DFT results

Crystal; Symmetry; Case; expt.; Functional; Formation energy [eV/atom]
C3NY8; R-3m, no. 166; -; -; r2SCAN+rVV10; -0.65
RuSTe; P-3m1, no. 164; -; -; r2SCAN+rVV10; -0.25
InRu2Sb5; P21, no. 4; -; -; r2SCAN+rVV10; -0.22
Ag2MgZrO4; P2/m; -; -; r2SCAN; -2.18
lithium gallate; I-42d, no. 122; -; -; r2SCAN+rVV10; -2.23
K3Sb2Sm; P-3m1, no. 164; spin-paired calculation; -; r2SCAN+rVV10; -0.63
Cu2F5NO; Cc, no. 9; -; -; r2SCAN+rVV10; -1.40
Ag3F6MnNO3; P1, no. 1; -; -; r2SCAN; -1.44
O2SrTi; R-3m, no. 166; -; -; r2SCAN+U; -2.71
N5NbSrZr2; Pnma, no. 62; -; -; r2SCAN; -1.56
Sb4Sr5V; P1, no. 1; -; -; r2SCAN; -1.08
Ba2Ag2PbBi2Te4; P-3m1; -; -; r2SCANh; -0.88
Rb6BaI8; Fm-3m; -; -; r2SCAN; -1.79
iron telluride; Cmme, no. 67; -; -; r2SCAN+rVV10; -0.10
MoOTa; Pmn21, no. 31; -; -; r2SCAN; -1.30
Zr5B4; P-6m2; -; -; r2SCAN; -0.69
BiO2Sc; R-3m, no. 166; -; -; r2SCAN+rVV10; -2.60
cobalt trifluoride; C2/c, no. 15; -; CoF3 (R-3c): formation enthalpy -187 kcal/mol (single crystal, 298 K); r2SCAN+U; -2.13
HfSe3Te2; Cmcm, no. 63; -; -; r2SCAN+rVV10; -0.72
SnTa; Imm2, no. 44; -; -; r2SCAN; 0.09
O5Ru2Zr; P21/c, no. 14; -; -; r2SCAN; -1.96
AlBiNi2O6; Pca21, no. 29; -; -; r2SCAN+U+rVV10; -1.64
AsGe3Ru8ScTi2V; P4/mmm, no. 123; -; -; r2SCAN; -0.63
InN2Y; P3m1, no. 156; -; -; r2SCAN; -1.00